DFT results

[r²SCAN+U] Ti₅LaSr₄O₁₅ in C2/m: electrons per atom (filled shells, O 2p) = 5.0, band centre from the Fermi level (filled shells, O 2p) = -5.23 eV
[r2SCAN meta-GGA] Sn₃AlSc₅ in P6₃/mcm: electrons per atom (filled shells, Sn 5p) = 3.2, band centre from the Fermi level (filled shells, Sn 5p) = -2.46 eV
[r2SCAN meta-GGA] Zr2RuPdBi2 in I-42d: electrons per atom (filled shells, Bi 6s) = 1.6, band centre from the valence band top (filled shells, Bi 6s) = -11.41 eV, electrons per atom (filled shells, Bi 6p) = 3.6, band centre from the valence band top (filled shells, Bi 6p) = -3.16 eV
[r2SCAN meta-GGA] AuPtFe₂ in Pmmm: electrons per atom (filled shells, Fe 3d) = 6.6, band centre from the Fermi level (filled shells, Fe 3d) = -3.17 eV, electrons per atom (filled shells, Pt 5d) = 9.1, band centre from the Fermi level (filled shells, Pt 5d) = -3.89 eV, electrons per atom (filled shells, Au 5d) = 9.6, band centre from the Fermi level (filled shells, Au 5d) = -5.28 eV